DFT results

* calcium metavanadate (Pmn21, #31): DFT-r2SCAN hole mass (along c) 3.9 m_e, hole mass (along a) 7.3 m_e, hole mass (along b) 30 m_e
* Ba2SiTe4 (P21/m, #11): r2SCAN+rVV10 hole mass (along b) 0.19 m_e, hole mass (at 5° from the normal to the bc plane) 2.1 m_e, hole mass (at 5° from c) 4.7 m_e